Simulation summary

Experiment gives MnS (α, Fm-3m) an ordered moment of 5 μB (for Mn, 4.2 K). Within DFT (PBEsol), MnS (space group Fm-3m) is found to have a DOS within ~0.2 eV of EF of 0.672 states/eV per atom, a mean magnitude of the group velocity on the Fermi surface of 6.022 10⁵ m/s, a spin polarization ratio near the Fermi energy of -26.86 % and a largest local magnetic moment (spin contribution) of 3.662 μB.
Within DFT (PBE), the (10-10) surface of Hf₂TiN₃ (space group P-3m1) (5.5 Å slab) is found to have a DOS within ~0.2 eV of EF of 0.393 states/eV per atom.
Within DFT (PBE), the (101) surface of tetragonal BaFe2As2 (space group I4/mmm) (11.4 Å film) (remark: doubtful) is found to have a DOS within ~0.2 eV of EF of 1.224 states/eV per atom.
Within DFT (PBE), a (111) slab of cobalt (≈8 Å thick, Co → Ag substitution at the outermost Co sites) is found to have a DOS within ~0.2 eV of EF of 0.432 states/eV per atom, a spin polarization ratio near the Fermi energy of -31.38 % and a largest local magnetic moment (spin contribution) of 1.676 μB.
Within r2SCAN meta-GGA, the (100) surface of CaPd2Ge2 (space group I4/mmm) (6.4 Å film) is found to have a DOS within ~0.2 eV of EF of 0.522 states/eV per atom.
Within RPBE, Fe₂GaN₃ (space group Imm2) is found to have a DOS within ~0.2 eV of EF of 0.556 states/eV per atom.
The (001) surface of rock salt titanium carbide (space group Fm-3m) (12.9 Å slab) was studied in r2SCAN meta-GGA, where its DOS within ~0.2 eV of EF equals 0.119 states/eV per atom.
The (111) surface of L12 TiCo₃ (space group Pm-3m) (6.1 Å slab) was studied in DFT (PBE), where its DOS within ~0.2 eV of EF equals 1.116 states/eV per atom, its spin polarization ratio near the Fermi energy equals -53.36 % and its largest local magnetic moment (spin contribution) equals 1.232 μB.
Within DFT (PBE), a (001) slab of MoNi (~11 Å thick ({001} of the parent tetragonal lattice)) is found to have a DOS within ~0.2 eV of EF of 1.576 states/eV per atom.
The (001) surface of TiGeSi (space group C2/c) (10.8 Å slab) was studied in DFT-LDA, where its DOS within ~0.2 eV of EF equals 0.651 states/eV per atom.
The (010) surface of FeNiB₂ (space group Pmn2₁) (5.2 Å slab) was studied in DFT (PBEsol) (remark: doubtful), where its DOS within ~0.2 eV of EF equals 0.937 states/eV per atom.
A (010) slab of PtAuSn₈ (ca. 12 Å thick, in the ordered crystal's own setting) was studied in r²SCAN+rVV10+SOC, where its DOS within ~0.2 eV of EF equals 0.406 states/eV per atom.
The (11-20) surface of Au3AgIn (space group P3m1) (9.2 Å film) was studied in DFT (PBE), where its DOS within ~0.2 eV of EF equals 0.365 states/eV per atom.
HgAg3 (space group Pm-3m) was studied in DFT-LDA, where its DOS within ~0.2 eV of EF equals 0.251 states/eV per atom and its mean magnitude of the group velocity on the Fermi surface equals 13.28 10⁵ m/s.
MnP-type platinum silicide was studied in DFT (PBE), where its DOS within ~0.2 eV of EF equals 0.247 states/eV per atom.
The (10-10) surface of ZrTi2N3 (space group P-3m1) (8.0 Å film) was studied in rev-vdW-DF2, where its DOS within ~0.2 eV of EF equals 0.540 states/eV per atom.